Formula & Space group & Functional & Result \\
\hline
HfTiFe$_2$Rh$_2$Al$_2$ & P$\bar{4}$m2 & r2SCAN & average net Bader charge per Hf atom 1.56 e; average net Bader charge per Ti atom 1.46 e; average net Bader charge per Fe atom -0.94 e; average net Bader charge per Rh atom -2.26 e; average net Bader charge per Al atom 1.70 e \\
La$_2$MgAlO$_6$ & R$\bar{3}$ & r2SCAN & imaginary part of the interband dielectric function at 0.5 eV 15; imaginary part of the interband dielectric function at 0.75 eV 7.5; imaginary part of the interband dielectric function at 1 eV 4.0; imaginary part of the interband dielectric function at 1.25 eV 1.6; imaginary part of the interband dielectric function at 1.5 eV 1.1; imaginary part of the interband dielectric function at 2 eV 0.61 \\
Ba$_2$BeP$_2$ & Ibam & r2SCAN+rVV10 shifted to the HSE06 gap & a-axis refractive index at 589 nm 3.32; refractive index at 589 nm for light polarized along b 3.38; refractive index n in the crystallographic c direction at λ = 589 nm 3.56 \\
YbCu$_4$Ga$_8$ & I4/mmm & r2SCAN & imaginary part of the interband dielectric function at 3 eV 17; imaginary part of the interband dielectric function at 5 eV 6.5 \\
Y$_2$Ir$_3$Ge & P6$_3$/mmc & r2SCAN & Ge 4p orbital occupancy per atom 2.8; Ge 4p-band center vs. E$_F$ (occupied states) -4.25 eV \\
K$_6$SI$_2$Cl$_2$ & C2/m & r2SCAN+rVV10 & distance between the nearest potassium and sulfur atoms 3.00 Å; distance between the nearest potassium and chlorine atoms 3.11 Å; distance between the nearest potassium and iodine atoms 3.51 Å \\
KSr2AcTe4 & P2/m & r2SCAN+rVV10 & principal component of the electric field gradient at the potassium site -0.20 ×10²¹ V/m²; quadrupole asymmetry parameter for potassium 0.93; magnitude of C$_Q$(K) 0.296 MHz; position of the highest-frequency peak in the potassium NQR spectrum 0.168 MHz; principal component of the electric field gradient at the actinium site -9.89 ×10²¹ V/m²; quadrupole asymmetry parameter for actinium 0.09 \\
SrNi2Si2N & I4/mmm & r2SCAN & CIELAB lightness 66; a* -1; b* (CIELAB color) 5; C* 5 \\
AgCuSbS4 & Imma & HSE06 & calculated band-gap energy 0.20 eV \\
Ba$_2$PbF$_8$ & Cm & r2SCAN shifted to the HSE06 gap & zero-frequency electronic refractive index 1.61; ε$_{inf}$ 2.60; real refractive index (589 nm) 1.63; double refraction at long wavelengths 0.017; 589 nm birefringence 0.021; V$_d$ 42 \\
Mg$_3$Ag$_2$Au & P4/mmm & r2SCAN & bulk modulus B$_0$ 77 GPa \\
MnNi$_4$Zn$_5$ & P4/mmm & r2SCAN & principal component of the electric field gradient at the manganese site 0.65 ×10²¹ V/m²; quadrupole asymmetry parameter for manganese 0.00; magnitude of C$_Q$(Mn) 5.21 MHz; position of the highest-frequency peak in the manganese NQR spectrum 1.56 MHz \\
SrSiAs$_2$ & I$\bar{4}$2d & r2SCAN+rVV10 & average electron effective mass 0.44 mₑ \\
Pd$_2$Cu$_5$Si & Pbam & r2SCAN & CIELAB lightness 82; a* 3; b* (CIELAB color) 6; C* 7 \\
BaRhCu & P-6m2 & r2SCAN & imaginary part of the interband dielectric function at 3 eV 13; imaginary part of the interband dielectric function at 5 eV 4.4 \\
Li$_4$TaO$_4$ & I4/m & r2SCAN & Ta 5d contribution to N(E$_F$) in states per eV per Ta atom 0.14; O 2p contribution to N(E$_F$) in states per eV per O atom 0.009 \\